Calculated properties

We ran DFT (r2SCAN) on Ba on Hf's site next to interstitial H in monoclinic HfO2 (P21/c) (net spin 1 μB at charge -2 and 0 μB at charge -3) (remark: one charge is never the lowest (negative U); such values missed their lab check) and found that its Franck–Condon shift dFC in charge state -2, from the geometry of charge state -3 is 1.18 eV, its Huang–Rhys factor in charge state -2, starting from the geometry of charge state -3 is 40, its ħΩ (charge -2, -2/-3 configuration coordinate) is 25 meV, its Franck–Condon shift dFC in charge state -3, from the geometry of charge state -2 is 1.80 eV, its Huang–Rhys factor in charge state -3, starting from the geometry of charge state -2 is 55 and its ħΩ (charge -3, -2/-3 configuration coordinate) is 29 meV. We ran rev-vdW-DF2 on the reaction Ni(dmap)2* → Ni(CH3N(CH3)CH2C(CH3)O)(dmap)* + H* on Al/Ni-terminated NiAl(110) precovered with 4.9 Al(CH3) per nm² (1.64 nm² cell, dmap: 1-dimethylamino-2-propoxide) (remark: this method missed its lab check on clean surfaces' barriers; close to its periodic image, so may depend on the cell's size; the barrier may be too high, as the path starts above the reactants' lowest state) and found that its ETS − E(separately adsorbed products) is 0.78 eV. When the band of the symmetric C-H stretch of CH3 bonded to Sn (2 modes per cell) at the reacting site after the step O-SnMe3* + H2O → O-SnMe2(OH)* + CH4 (earlier: SnMe4 binds at O-H and loses Me as CH4) on a-InGaZnO4 with 6.9 surface OH sites per nm² (simulation cell of 1.2 nm²) is calculated with DFT (PBEsol) (remark: one small patch, and a learned potential made the glass; another conformer than in r2SCAN+rVV10; the product may have lower forms), the average interatomic distance in the bonds that stretch is 1.101 angstrom. When H2O2* → OOH* + H* on Ir(111) at a MeCp precoverage of 1.9 nm⁻² (A = 1.61 nm²) is calculated with RPBE//rev-vdW-DF2 (remark: an adsorbed state may be short-lived), the ETS − E(separately adsorbed products) is 0.56 eV. We ran DFT (r2SCAN) on Hf on Mo's site in MoP (P-6m2) (remark: not checked against measurements) and found that its Hf impurity formation energy, referenced to bulk Hf and bulk Mo is -0.65 eV. We ran rev-vdW-DF2 on H on one N site 0.8 Å below the N-terminated ε-TaN(10-11) surface (H sitting off-center within the vacancy, E_f of the vacancy included) (remark: this method missed its lab check on pure metals) and found that its substitution energy (H taken from gaseous ½ H2, N returned to gaseous NH3 minus 3/2 H2) is 1.35 eV and its E_seg (vs. equivalent site 4.8 Å deep, negative when this site is preferred) is -1.65 eV. We ran hybrid DFT (HSE06) on the (C_N–Mg_Al) defect complex in wurtzite aluminium nitride (charge +1, spin 1/2, about C1 symmetry, nucleus: Mg with 3 N at 1.99 to 2.05 Å and 1 C at 2.37 Å, part of the defect, 2.37 Å from the atom with the most spin) (remark: this charge is never the stable one) and found that its e²qQ/h for ²⁵Mg is 16.1 MHz, its EFG asymmetry parameter η is 0.36, its Voronoi spin population of the atom is 0.042 electrons, its s-projected spin magnetization within the atom's PAW sphere is 0.002 electrons, its local p-channel spin population (PAW-sphere projection) is 0.007 electrons and its integrated d spin density inside the atomic PAW sphere is 0.003 electrons. When the (Mg_Hf–Vac_O) defect complex in HfZrO4 (hafnium zirconate) (Pc, no. 7) (chemically ordered alloy, most stable configuration at every charge state) is calculated with DD-r2SCAN (remark: the supercell may bias an open shell's anisotropy; a doubtful electronic state; not checked against measurements), the minimum eigenvalue of the elastic dipole tensor P(q = -1), electron chemical potential at the VBM (positive for a defect that expands the host) is -3.8 eV, the P2 (principal elastic dipole components ordered P1 ≤ P2 ≤ P3, positive = expansive), q = -1, EF = E_VBM is 2.2 eV and the highest elastic dipole principal value for the defect with charge -1, Fermi level at the top of the valence band (expansion positive) is 4.4 eV.